{"compound": "barium lead titanium oxide BaPbTi2O6", "space_group": "I4mm", "system": "Zr_Ti center, 1 in 6", "method": "PBE0", "calculated maximum gap around the Fermi energy [eV]": 3.934, "calculated HOMO-LUMO gap [eV]": 3.934}
{"compound": "Pb2HfTiO6", "space_group": "P4mm", "system": "neutral O vacancy (next to 1 Ti), 40-atom cell", "method": "PW91", "calculated maximum gap around the Fermi energy [eV]": 1.514, "calculated HOMO-LUMO gap [eV]": 0.375}
{"compound": "K2AlF5", "space_group": "P4/mmm", "method": "DFT (LDA)", "calculated electronic band gap [eV]": 6.34}
{"compound": "Si7Ge", "space_group": "R3", "system": "P_Ge center, 1 in 4", "method": "DFT-PBE", "density of electronic states g(E) within roughly 0.4 eV on either side of the Fermi level [states/eV per atom]": 0.184}
{"compound": "rock-salt ScS", "space_group": "Fm-3m", "system": "(001) surface, 10.3 Å film", "method": "DFT-PBEsol", "density of electronic states g(E) within roughly 0.2 eV on either side of the Fermi level [states/eV per atom]": 0.631}
{"compound": "NaBiS2", "space_group": "R-3m", "system": "(11-20) surface, 8.0 Å film", "method": "DFT-r2SCAN", "E_vac − E_CBM [eV]": 2.82}
{"compound": "cadmium zinc telluride CdZnTe2", "space_group": "P3m1", "system": "(11-20) facet, 8.8 Å film", "method": "DFT-r2SCAN", "E_vac − E_CBM [eV]": 3.41}
{"compound": "2H-WSSe", "system": "ultrathin sheet, 1 layer", "method": "GLLB-SC", "m_e* [m_e]": 0.35}